Computed values

compound & space group & functional & result \\
\hline
ThCr2Si2-type LaCo2Si2 & I4/mmm & DFT-r2SCAN & maximum local moment m$_{max}$ 0.77 Bohr magnetons; magnetisation μ$_{0M}$ 0.00 T; abs(P(E$_F$)) 0.00 %; magnetic energy difference ΔE = E$_{other}$ − E$_{FM}$ (lowest-energy other order) -12 meV per magnetic atom \\
InZn$_2$ & P6$_3$/mmc, no. 194 & DFT-r2SCAN & magnetization M 0.0 μB per atom \\